Simulation summary

Task: estimate the r2SCAN result for Au2CuGa2 (Fmm2).
Answer: calculated band gap 0.0 eV

Q: What does HSE06 give for Ta₂V₃Cu (R3̄m)?
A: The calculated band gap is 0.0 eV.

Task: estimate the PBEsol result for Sr₂Ni₅PdSn (Cm).
Answer: calculated band gap 0.0 eV

Q: What does HSE06 give for a (110)-oriented surface of MnCo₄ (I4/m) (7.7 Å slab)?
A: The calculated band gap is 0.0 eV.

Task: estimate the r2SCAN result for the (11-20) surface of In3Se (R-3m) (9.8 Å film).
Answer: calculated band gap 0.0 eV

Task: estimate the LDA result for Al₅P₂Sb₃ (Imm2).
Answer: calculated band gap 0.7 eV

Q: What does r²SCAN+D3(BJ) give for a (101)-oriented surface of Ti₃IrRh₂ (P4/mmm) (8.4 Å slab)?
A: The calculated band gap is 0.0 eV.

Task: estimate the PBEsol result for Co₄Ni₃ (Immm).
Answer: calculated band gap 0.0 eV

Task: estimate the HSE06 result for Sc₂IrCo (Fm3̄m).
Answer: calculated band gap 0.0 eV

Q: What does HSE06 give for a (101̄0)-oriented surface of Sc₂ZrO (P6₃/mmc) (8.2 Å slab)?
A: The calculated band gap is 0.0 eV.

Q: What does HISS+SOC give for a (100)-oriented surface of CsRb₄Br₅ (I4/mmm) (9.8 Å slab)?
A: The calculated band gap is 5.2 eV.

Task: estimate the HSE06 result for a (100)-oriented surface of In₂BPAs₂ (Imm2) (7.6 Å slab).
Answer: calculated band gap 0.5 eV

Task: estimate the DD-r²SCANH result for Ba3SrBi2S (Immm).
Answer: calculated band gap 1.3 eV

Q: What does PBEsol give for CaPtSiGe₂ (I4mm)?
A: The calculated band gap is 0.0 eV.

Q: What does HISS give for HfZrSe₃Te (C2/m)?
A: The calculated band gap is 0.6 eV.

Task: estimate the BEEF-vdW result for Ag₅Al₄ (I4/mmm).
Answer: calculated band gap 0.0 eV